Computed values

Crystal & Space group & Functional & Result \\
\hline
Zn$_2$IrMn & Fm$\bar{3}$m & r2SCAN meta-GGA & average net Bader charge per Mn atom 0.76 e; average net Bader charge per Ir atom -1.29 e; average net Bader charge per Zn atom 0.27 e \\
Au$_6$Ag$_6$Sr & Immm & r2SCAN meta-GGA & average net Bader charge per Sr atom 1.50 e; average net Bader charge per Ag atom 0.09 e; average net Bader charge per Au atom -0.34 e \\
Mo$_2$GeB & P6$_3$/mmc & r2SCAN meta-GGA & average net Bader charge per Mo atom 0.74 e; average net Bader charge per Ge atom -0.46 e; average net Bader charge per B atom -1.01 e \\
Pd$_2$Ca$_5$Sb & I4/mcm & r2SCAN meta-GGA & average net Bader charge per Ca atom 1.29 e; average net Bader charge per Pd atom -2.06 e; average net Bader charge per Sb atom -2.31 e \\
1T-Sc2CCl2 & P-3m1 & r²SCAN+rVV10 & average net Bader charge per Sc atom 1.82 e; average net Bader charge per C atom -2.17 e; average net Bader charge per Cl atom -0.73 e \\
PdRhCa$_4$ & C2/c & r2SCAN meta-GGA & average net Bader charge per Ca atom 1.19 e; average net Bader charge per Rh atom -2.25 e; average net Bader charge per Pd atom -2.49 e \\
Cu$_6$Ni$_6$La & Immm & r2SCAN meta-GGA & average net Bader charge per La atom 1.51 e; average net Bader charge per Ni atom -0.23 e; average net Bader charge per Cu atom -0.02 e \\
Ga$_2$RuHf$_6$ & P$\bar{6}$2m & r2SCAN meta-GGA & average net Bader charge per Hf atom 0.93 e; average net Bader charge per Ru atom -2.37 e; average net Bader charge per Ga atom -1.60 e \\
Rb$_2$AgBF$_6$ & P1 & r2SCAN meta-GGA & average net Bader charge per Rb atom 0.91 e; average net Bader charge per Ag atom 0.71 e; average net Bader charge per B atom 2.52 e; average net Bader charge per F atom -0.84 e \\
GaNi$_2$V$_2$ & Cmmm & r2SCAN meta-GGA & average net Bader charge per V atom 0.87 e; average net Bader charge per Ni atom -0.64 e; average net Bader charge per Ga atom -0.45 e \\
InZn$_4$Ba$_5$ & P4/mmm & r2SCAN meta-GGA & average net Bader charge per Ba atom 1.06 e; average net Bader charge per Zn atom -1.04 e; average net Bader charge per In atom -1.14 e \\
CuIrMg$_2$ & P4/mmm & r2SCAN meta-GGA & average net Bader charge per Mg atom 1.59 e; average net Bader charge per Ir atom -2.30 e; average net Bader charge per Cu atom -0.89 e \\
beta-TiCl3 & P63/mcm & r²SCAN+U+rVV10 & average net Bader charge per Ti atom 1.89 e; average net Bader charge per Cl atom -0.63 e \\
Pd$_2$O$_2$F$_3$ & C2/c & r2SCAN meta-GGA & average net Bader charge per Pd atom 1.59 e; average net Bader charge per O atom -0.73 e; average net Bader charge per F atom -0.57 e \\
PaSr$_2$Li$_3$Se$_6$ & C2/m & r²SCAN+rVV10 & average net Bader charge per Li atom 0.91 e; average net Bader charge per Sr atom 1.49 e; average net Bader charge per Pa atom 2.18 e; average net Bader charge per Se atom -1.31 e \\
BaMg3 & Cmcm & r2SCAN meta-GGA & average net Bader charge per Ba atom 0.99 e; average net Bader charge per Mg atom -0.33 e \\